HSE06 on r²SCAN geometries predicts that an In atom (neighbours O at 2.05, 2.09 and 2.22 Å; nearest metal Zn at 3.09 Å; 2.04 Å from the defect) with the most spin in its sphere at an O vacancy (charge +1; the missing O was bonded to 1 In and 3 Zn; nearest metals In at 2.0 Å, Zn at 2.4 Å, Zn at 2.5 Å, Zn at 2.7 Å and Zn at 3.7 Å) in amorphous In-Ga-Zn-O (In:Ga:Zn = 5:1:6) (remark: a learned potential made the glass; this form is never the stable one in HSE06) has a s-channel spin population in the atom's projector augmented-wave sphere of 0.170 electrons, an atomic p spin population (PAW sphere) of 0.108 electrons and a d-projected spin population within the atomic PAW sphere of -0.001 electrons.
PBEsol gives 6-atom tin cluster on the (110) surface of tantalum (no reaction with the surface) (remark: the same calculation in r2SCAN+rVV10 missed its lab check) an energy of the heaped or upright form less the flat-lying form of 1.09 eV.
ωB97M-V//ωB97X-D3(BJ) gives the gas-phase dissociative ionization e⁻ + ZnEt2(NH3) → ZnEt(NH3)⁺ + C2H5 + 2 e⁻ (remark: not checked against measurements) an Eth (thermochemical, 0 K) of 7.82 eV.
RPBE on r²SCAN geometries gives Cu migration by the vacancy mechanism in Ta2N in P-31m (on Ta's site, paired with a vacancy of Ta) (remark: not checked against measurements) an impurity–vacancy binding energy (positive if attractive) of 0.13 eV.
a mean-field microkinetic model on rev-vdW-DF2 (worse than guessing on published processes) gives Mo growth on Mo(110) by thermal ALD, half-cycle A: MoBr4, half-cycle B: SiH4 (doses: 10 Pa for 2 s then 100 Pa for 10 s, with 5 s purges) (remark: this model missed its lab check; some by-products' volatility is assumed; by-products leave only because the model's crowding weakens their binding; self-limited growth) a net Mo growth per cycle at 300 °C of 13 atoms/nm² and a net Mo growth per cycle at 400 °C of 18 atoms/nm².
rev-vdW-DF2 gives the reaction Al(C2H5)2* + RhCl(PF3)2* → Al(C2H5)2Cl* + Rh(PF3)2* on Al/Rh-terminated RhAl(110) (remark: this method puts whole depositions too far uphill) a reaction energy with each species adsorbed separately of -0.93 eV.
PBEsol ΔSCF on r²SCAN+rVV10 geometries gives an N atom (bonded to 2 C and Si, and to Ti of the surface) of intact adsorbed SiMe3(NMe2) on hydroxylated (001) surface of anatase TiO2 with 4.7 terminal OH groups per nm² (0.78 nm⁻² coverage) (remark: not checked against measurements; the real surface's full reconstruction is left out; at best metastable, as a reacted form is lower) a shift in nitrogen 1s binding energy from its value for N bonded to 2 C and one Si in N,N-dimethyltrimethylsilylamine vapour of 0.32 eV.
PBEsol ΔSCF on HSE06 geometries predicts that a C atom (bonded to 4 Si at 1.87 to 1.93 Å; 1.9 Å from the defect's centre; 1.3 Å into the 4H-SiC from the interface at the Si face (0001) of 4H-SiC) at a Si dangling bond (backed by three C) (charge 0; spin moment 1 μB; 0.7 Å into the 4H-SiC from the interface at the Si face (0001) of 4H-SiC) in a stack of nitrided SiO2 on the polar faces of 4H-SiC (remark: atoms' shifts narrowly missed their lab check; one small model of the interface; the mean of any spin-split line) has a XPS binding-energy shift of C 1s from the same atom's defect-free value of 0.04 eV.
r²SCAN on r²SCAN+rVV10 geometries predicts that a Cl atom (in Cl3OW; bonded to W, and to Al and 2 Ru of the surface) of reacted WOCl4 (split into Cl3OW (on Al and Ru) and Cl (on Al and Ru)) on clean RuAl(110) slab (1.00 nm⁻² coverage) (remark: other products may be lower) has an initial-state Bader charge of Cl (no core hole) of -0.64 e, a final-state Bader charge of Cl, including the core-hole charge of -0.12 e and a Bader electrons gained by the adsorbate upon core-hole creation (overestimates the charge transfer) of 0.60.
ωB97M-V/SMD//B3LYP-D4 with 12 explicit outer waters gives aqueous-phase [MoO2(HPO4)(OH)(H2O)2]− (octahedral, singlet, ligand bound by 1 phosphoryl O, protonated at phosphoryl O; ligand, in any protonation state: phosphate) a total charge on the outer waters from IAO population analysis of -0.08 e.
transition-state theory on rev-vdW-DF2//r²SCAN+rVV10 predicts that the reaction [C6H17N2Si]* + Ta(NMe2)5 → NMe2* + [C6H17N2Si]Ta(NMe2)4* (Ta(NMe2)5 = pentakis(dimethylamido)tantalum) at a full inhibitor layer of bis(dimethylamino)dimethylsilane (bound by SiMe2(NMe2)2 → SiC6H17N2* + ½ H2; 1.9 per nm²) on Ru(0001) (clean surface) (10 Pa gas pressure, 1.57 nm² cell) (remark: not checked against measurements; from a constrained structure, not a true saddle; with estimated vibrations) has a lg(k/s⁻¹) for the reaction starting from the adsorbed state, 250 °C of -23.5.
B2GP-PLYP-D3(BJ)//ωB97X-D3(BJ) predicts that the gas-phase ion-pair formation e⁻ + InCl2(NMe2) → InCl2⁻ + NMe2⁺ + e⁻ (remark: not checked against measurements; a ground state's spin is unsure; the ion is taken intact, though it has a lower isomer) has an Eth (thermochemical, 0 K) of 7.87 eV.